When monoclinic TaNb3Co2Si4 (C2) is calculated with r2SCAN, the incompressibility is 227 GPa.
When cubic NaPbIrH6 (F-43m) is calculated with PBEsol, the incompressibility is 44 GPa.
When hexagonal MnAl5 (P-62m) is calculated with PBEsol, the incompressibility is 120 GPa.
When tetragonal CuAgB2Se4 (I-4) is calculated with PBEsol, the incompressibility is 92 GPa.